First-principles data

Crystal; Symmetry; Theory; Result; expt.
Ni3Pt2B2; C2/m, No. 12; r2SCAN; E_form -0.24 eV atom⁻¹; -
MgCrO4 (magnesium chromate); Cmcm, No. 63; HSE06 with spin-orbit coupling; calculated bandgap 3.78 eV; -
alpha-vanadium(V) oxide; -; r²SCAN+U; "mass per unit volume 3.38 g/cm^3; ΔE vs. competing phases 11 meV/atom"; density = 3.35 g/cm³ (orthorhombic, theoretical density)
Ga3Te4; P-43m, No. 215; r²SCAN+rVV10; E_form -0.29 eV atom⁻¹; -